Calculated properties

## 4H-SiC (P63mc), Cu on Si's site, 4H polytype, charge -1, spin 1, on the hexagonal site of Si, about C3v symmetry, nucleus: C with 3 Si at 1.84 to 1.85 Å and 1 Cu at 2.02 Å, 2.02 Å from the atom with the most spin, mean of 3 alike
PBEsol on HSE06 geometries results
remark: not fully relaxed
isotropic ¹³C hyperfine coupling a: 20.9 MHz
axial ¹³C hyperfine coupling b (A∥ = a + 2b): 12.3 MHz
net spin on the atom (in its Voronoi cell): 0.287 electrons